Task: estimate the ωB97M-V/SMD//B3LYP-D4 result for the cleavage of the Sn–O bond by aqueous F⁻ in the Sn(OH)3-OSn(OH)3 cluster model of SnO2 (6 further explicit waters, etchant at 1 mol/L, a path on which the metal first binds the new group) (remark: this method missed its lab check; the change with temperature is unreliable; rough, as its top isn't a saddle; a lower path may exist; the metal has fewer neighbors than in many solids, so may react far more easily than its film; the metal may hold too few waters; ωB97M-V's barriers on metals are below measured ones; forms with a further bridge, which can be much lower, were left out).
Answer: overall free-energy barrier ΔG‡ (80 °C, largest climb from the reactants or any earlier minimum) 84.8 kJ mol⁻¹ and log10 of the pseudo-first-order Eyring rate constant per bond in s⁻¹ at 80 °C and 1 mol/L etchant 0.3

Task: estimate the ωB97M-V/SMD//B3LYP-D4 result for hydrolysis of Si(OH)F2–OSi(OH)3 (a cluster mimicking SiO2) at the Si–O bond promoted by H3PO4(aq) (3 further explicit waters, etchant at 1 mol/L, associative path) (remark: this method missed its lab check; the change with temperature is unreliable).
Answer: overall free-energy barrier ΔG‡ (80 °C, largest climb from the reactants or any earlier minimum) 69.9 kJ mol⁻¹, log10 of the pseudo-first-order Eyring rate constant per bond in s⁻¹ at 80 °C and 1 mol/L etchant 2.5, overall free-energy barrier ΔG‡ (160 °C, largest climb from the reactants or any earlier minimum) 89.3 kJ mol⁻¹ and log10 of the pseudo-first-order Eyring rate constant per bond in s⁻¹ at 160 °C and 1 mol/L etchant 2.2

Q: What does ωB97M-V/SMD//B3LYP-D4 give for hydrolytic cleavage of the silicon–carbon bond in SiF3-CH2SiH3 (a molecular model for SiC or SiCO) by liquid water (3 further explicit waters, in pure water, associative path) (remark: this method missed its lab check; the change with temperature is unreliable)?
A: The overall free-energy barrier ΔG‡ (80 °C, largest climb from the reactants or any earlier minimum) is 159.6 kJ mol⁻¹, the log10 k (Eyring, per bond, k in s⁻¹, 80 °C, pure water) is -10.7, the overall free-energy barrier ΔG‡ (160 °C, largest climb from the reactants or any earlier minimum) is 173.4 kJ mol⁻¹ and the log10 k (Eyring, per bond, k in s⁻¹, 160 °C, pure water) is -7.9.

Task: estimate the ωB97M-V/SMD//B3LYP-D4 result for the aqueous cleavage of the Hf-O bond of Hf(OH)3-OZr(OH)3 (a cluster model of doped or mixed HfO2) by HF2⁻ (3 further explicit waters, etchant at 1 mol/L, a path on which the metal first binds the new group) (remark: this method missed its lab check; the change with temperature is unreliable; the metal has fewer neighbors than in many solids, so may react far more easily than its film; the metal may hold too few waters; ωB97M-V's barriers on metals are below measured ones; forms with a further bridge, which can be much lower, were left out).
Answer: overall free-energy barrier ΔG‡ (80 °C, largest climb from the reactants or any earlier minimum) 58.0 kJ mol⁻¹ and log10 of the pseudo-first-order Eyring rate constant per bond in s⁻¹ at 80 °C and 1 mol/L etchant 4.3

Task: estimate the ωB97M-V/SMD//B3LYP-D4 result for SiH(SiH3)2-SiH3 + H2O (F⁻-assisted aqueous Si–Si cleavage, Si cluster model) (3 further explicit waters, etchant at 1 mol/L, associative path) (remark: this method missed its lab check; the change with temperature is unreliable).
Answer: overall free-energy barrier ΔG‡ (80 °C, largest climb from the reactants or any earlier minimum) 133.3 kJ mol⁻¹ and log10 of the pseudo-first-order Eyring rate constant per bond in s⁻¹ at 80 °C and 1 mol/L etchant -6.8

Task: estimate the ωB97M-V/SMD//B3LYP-D4 result for acid hydrolysis of the Si–N bond in the SiBN cluster model Si(NH2)3-NHBH2 by aqueous H3O⁺ (3 further explicit waters, etchant at 1 mol/L, associative path) (remark: this method missed its lab check; the change with temperature is unreliable; probably overstates the barrier, as another protonated group would leave first; ωB97M-V's Si-N barriers are far below those from measured etch rates).
Answer: overall free-energy barrier ΔG‡ (80 °C, largest climb from the reactants or any earlier minimum) 122.5 kJ mol⁻¹, log10 of the pseudo-first-order Eyring rate constant per bond in s⁻¹ at 80 °C and 1 mol/L etchant -5.2, overall free-energy barrier ΔG‡ (160 °C, largest climb from the reactants or any earlier minimum) 123.6 kJ mol⁻¹ and log10 of the pseudo-first-order Eyring rate constant per bond in s⁻¹ at 160 °C and 1 mol/L etchant -2.0

Task: estimate the ωB97M-V/SMD//B3LYP-D4 result for the aqueous cleavage of the Si-Si bond of SiH(SiH3)2-SiH3 (a cluster model of silicon) by F⁻ with NH4⁺ (3 further explicit waters, etchant at 1 mol/L, its parts already together, associative path) (remark: this method missed its lab check; the change with temperature is unreliable).
Answer: overall free-energy barrier ΔG‡ (80 °C, largest climb from the reactants or any earlier minimum) 127.7 kJ mol⁻¹ and log10 of the pseudo-first-order Eyring rate constant per bond in s⁻¹ at 80 °C and 1 mol/L preassociated etchant -6.0

Q: What does ωB97M-V/SMD//B3LYP-D4 give for the aqueous cleavage of the Zn-O bond of Zn(OH)(H2O)2-OIn(OH)2(H2O) (a cluster model of an oxide of In, Ga, Zn or Sn, such as IGZO or ITO) by F⁻ (3 further explicit waters, etchant at 1 mol/L, a path on which the metal first binds the new group) (remark: this method missed its lab check; the change with temperature is unreliable; the metal has fewer neighbors than in many solids, so may react far more easily than its film; the metal may hold too few waters; ωB97M-V's barriers on metals are below measured ones; forms with a further bridge, which can be much lower, were left out)?
A: The overall free-energy barrier ΔG‡ (80 °C, largest climb from the reactants or any earlier minimum) is 39.5 kJ mol⁻¹ and the log10 of the pseudo-first-order Eyring rate constant per bond in s⁻¹ at 80 °C and 1 mol/L etchant is 7.0.

Q: What does ωB97M-V/SMD//B3LYP-D4 give for the aqueous reaction Si(NH2)2F-NHSiH3 + HF + H3O⁺ (Si–N cleavage, silicon nitride cluster model) (3 further explicit waters, etchant at 1 mol/L, its parts already together, associative path) (remark: this method missed its lab check; the change with temperature is unreliable; probably overstates the barrier, as another protonated group would leave first; ωB97M-V's Si-N barriers are far below those from measured etch rates)?
A: The overall free-energy barrier ΔG‡ (80 °C, largest climb from the reactants or any earlier minimum) is 26.3 kJ mol⁻¹ and the log10 of the pseudo-first-order Eyring rate constant per bond in s⁻¹ at 80 °C and 1 mol/L preassociated etchant is 9.0.